First-principles data

| Crystal | Space group | System | Functional | Remark | Result |
|---|---|---|---|---|---|
| IrSi | P21/c | (010) surface, 15.9 Å film | PBEsol | - | density of states within about 0.2 eV of the Fermi level 0.252 states/eV per atom |
| Hf3ZrV4C6N2 | Pm | - | PBEsol | - | energy of formation -0.94 eV per atom |
| (100)-oriented V$_{5}$Cr surface | Cmmm | 8.3 Å slab | PBEsol | - | density of states within about 0.2 eV of the Fermi level 1.394 states/eV per atom |
| (100)-oriented Rh$_{2}$InP surface | Pmmn | 7.1 Å slab | r2SCAN | - | density of states within about 0.2 eV of the Fermi level 0.359 states/eV per atom |
| Ti$_{4}$SiCN | Cmc2$_{1}$ | - | PET-OMAD-S (machine-learned potential) | - | energy of formation -1.20 eV per atom |
| LiCd$_{2}$GaSe$_{4}$ | I$\bar{4}$ | substitutional Pb on the Li site (Pb$_{Li}$), substitution level 1/4 | r²SCAN+rVV10 | doubtful: it includes the strain energy of another functional's geometry | substitution energy 3.53 eV |
| GaAlO$_{2}$ | R$\bar{3}$m | substitutional Pb on the Al site (Pb$_{Al}$), 14.3% Pb doping | r2SCAN | - | lattice constant a 2.876 Å; lattice constant c 18.77 Å; mean distance from the doped site to its 6 nearest neighbours 2.120 Å; change in volume per atom 8.815 % |
| (010)-oriented KRuPb$_{2}$O$_{6}$ surface | P2$_{1}$/c | 6.3 Å slab | HSE06 | - | largest spin moment on one atom 0.835 μB |
| (110)-oriented Ba$_{4}$AuAg$_{2}$ surface | C2/m | 13.8 Å slab | HSE06 | - | density of states within about 0.2 eV of the Fermi level 0.665 states/eV per atom |
| (110)-oriented Nb$_{3}$In surface | P4/mmm | 9.6 Å slab | r²SCAN+SOC | - | work function 4.67 eV |
| HfNb$_{3}$O$_{8}$ | R$\bar{3}$m | substitutional N on the O site (N$_{O}$) (site 1 of 4), 12.5% N doping | PBEsol+DMFT | - | largest lasting moment of a d shell in the paramagnet 0.904 μB; largest instantaneous moment of a d shell 1.501 μB |
| ZrTaW2C4 | P21/m | (010) surface, 7.8 Å film | PBEsol | - | surface energy 3.19 J/m² |